Calculated properties

Task: estimate the BLYP result for a neutral La-on-Zn antisite (site 1 of 3) in La2Ag3Zn4In (P-4m2) (30-atom cell).
Answer: electronic DOS in a window of about ±0.4 eV centered on the Fermi energy 0.692 states/eV per atom

Task: estimate the hybrid DFT (HSE06) result for the (010) surface of Li3Ni2O6Sb (C2/m) (4.5 Å thick film).
Answer: EA 2.76 eV

Q: What does PET-OMat-S+D3(BJ) (machine-learned potential) give for AgInMgSe3 (Cm)?
A: The ΔEf is -0.63 eV atom⁻¹.

Task: estimate the hybrid DFT (HSE06) result for the (010) surface of BiSc5Te4 (Immm) (5.8 Å thick film) (remark: doubtful: it includes the strain energy of another functional's geometry).
Answer: surface energy σ 0.25 J/m²

Task: estimate the HISS result for the (010) surface of BiNSr2Zn (P2_1/m) (4.2 Å thick film).
Answer: calculated min. direct gap 0.967 eV

Q: What does HSE12s give for AgNa3Ra2S8Si2 (P2) (remark: doubtful: the result may have an error that comes from the set-up or the analysis)?
A: The strong-absorption onset (α = 10 μm⁻¹) is 4.417 eV.

Q: What does DFT-PBEsol give for the (10-10) surface of PdFeTe2 (P-3m1) (10.3 Å film)?
A: The surface energy σ is 0.64 J/m².

Task: estimate the DFT (r2SCAN) result for AgLaSeTe (R-3m).
Answer: length of lattice vector a 4.805 angstrom and unit cell dimension c 35.72 angstrom

Q: What does DFT (r2SCAN) give for neutral antisite magnesium on the antimony sublattice in Mg2Pd3Sb (P-3m1) (36 atoms per supercell)?
A: The electronic DOS in a window of about ±0.4 eV centered on the Fermi energy is 0.340 states/eV per atom.

Q: What does v2-sregTM give for the (001) surface of Al12Si (Im-3) (11.4 Å thick film)?
A: The electronic DOS in a window of about ±0.2 eV centered on the Fermi energy is 0.408 states/eV per atom.

Q: What does DFT (r2SCAN) give for the (11-20) surface of ordered Cs1.5Rb1.5Bi (P3m1) (6.4 Å thick film)?
A: The calculated min. direct gap is 0.213 eV.

Q: What does HSE06+D3 give for nickel phosphorus triselenide (R-3) (remark: not the ground state)?
A: The length of lattice vector a is 6.146 angstrom, the unit cell dimension c is 20.20 angstrom, the volumetric mass density is 4.924 g cm⁻³, the average nearest-neighbor distance ⟨dNN⟩ is 2.265 angstrom and the mean interlayer distance is 6.734 angstrom.

Q: What does hybrid DFT (HSE06) give for scandium on a lattice site in metallic rhodium (1-in-27 replacement) (remark: doubtful: it includes the strain energy of another functional's geometry)?
A: The substitution energy is -2.67 eV.

Q: What does MACE-MPA-0 (machine-learned potential) give for neutral antisite tantalum on the tungsten sublattice (site 2 of 2) in Se8TaW3 (Imm2) (24 atoms per supercell, pure elements as reference) (remark: doubtful: it includes the strain energy of another functional's geometry)?
A: The ΔEf is -0.71 eV.

Q: What does DFT-PBEsol give for Ag2Au6Sn (Imm2)?
A: The ΔEf is -0.05 eV atom⁻¹.

Task: estimate the DFT (r2SCAN) result for a neutral yttrium vacancy defect in AuRh3Y2 (R-3m) (24 atoms per supercell, pure elements as reference).
Answer: ΔEf 1.94 eV

Task: estimate the r2SCAN+SOC result for an antimony atom occupying a copper lattice site in tetragonal CuO2Sr (25% Sb doping) (remark: doubtful: the average over energy may be far from the value at the Fermi level itself, and can even change the other way).
Answer: electronic DOS in a window of about ±0.4 eV centered on the Fermi energy 0.161 states/eV per atom

Task: estimate the r2SCAN+D3(BJ) result for neutral antisite niobium on the tellurium sublattice in Nb2Te (P4/nmm) (24 atoms per supercell).
Answer: electronic DOS in a window of about ±0.4 eV centered on the Fermi energy 0.632 states/eV per atom

Task: estimate the DFT-PBEsol result for Al3As3GaSb (P3m1) (remark: without LO-TO splitting).
Answer: maximum zone-center phonon frequency (no LO-TO splitting) 370 1/cm

Q: What does hybrid DFT (HSE06) give for ordered Ga0.2Al0.8N (I-4)?
A: The mean atomic volume is 10.6 Å3/atom.

Task: estimate the DFT-PBEsol result for Co2Ga5Hf (I4/mmm).
Answer: bulk elastic modulus 137 GPa

Q: What does HSEsol give for a (11-20) slab of CF2Y2 (~7 Å thick, indexed on the ordered crystal's axes)?
A: The EA is 1.51 eV.

Q: What does DFT (r2SCAN) give for the (010) surface of CuGa2Sc (Cmcm) (9.6 Å thick film)?
A: The electronic DOS in a window of about ±0.2 eV centered on the Fermi energy is 0.473 states/eV per atom.

Task: estimate the DFT (LDA) result for Ag6AuZn2 (C2/m) (remark: doubtful: it includes the strain energy of another functional's geometry).
Answer: ΔEf -0.04 eV atom⁻¹

Task: estimate the EAM (force field) result for the (100) surface of Ag2Pd6Pt (C2/m) (4.1 Å thick film).
Answer: surface energy σ 1.61 J/m²

Q: What does hybrid DFT (HSE06) give for a neutral nitrogen vacancy defect (site 1 of 7) in AlIn2N7Sc4 (Imm2) (28 atoms per supercell, pure elements as reference) (remark: doubtful: it includes the strain energy of another functional's geometry)?
A: The ΔEf is 3.34 eV.

Q: What does optB86b-vdW give for the (101) surface of Pd4Si4Sr (I4/m) (8.0 Å thick film)?
A: The work function φ is 4.62 eV.

Task: estimate the hybrid DFT (HSE06) result for the (010) surface of Al3CoIrNi (Amm2) (4.1 Å thick film).
Answer: electronic DOS in a window of about ±0.2 eV centered on the Fermi energy 0.264 states/eV per atom, spin polarization ratio near the Fermi energy 15.03 % and maximum local spin moment 1.805 Bohr magnetons

Task: estimate the r2SCAN+D3(BJ) result for Cl substituting for Se in SnSSe (P63mc) (12.5% Cl).
Answer: length of lattice vector a 3.749 angstrom, unit cell dimension c 12.16 angstrom, average distance from the dopant site to its 3 nearest neighbors 2.762 angstrom and lattice volume change on a per-atom basis -0.136 %

Q: What does r2SCAN+D3(BJ)-ATM+SOC give for InRu2Zn11 (Pmma) (pair arrangement: intermediate)?
A: The electronic DOS in a window of about ±0.4 eV centered on the Fermi energy is 0.354 states/eV per atom.

Task: estimate the DFT (r2SCAN) result for Sc2Mo2B3 (P-1).
Answer: length of lattice vector a 3.344 angstrom, b-axis lattice constant 5.522 angstrom, unit cell dimension c 5.835 angstrom, volumetric mass density 5.254 g cm⁻³, average nearest-neighbor distance ⟨dNN⟩ 2.201 angstrom and mean separation ⟨d⟩ between boron and its 2 closest neighbors 2.118 angstrom

Task: estimate the DFT (LDA) result for the (010) surface of ordered Mg0.25Cd0.75Te (Cm) (11.5 Å thick film).
Answer: EA 3.89 eV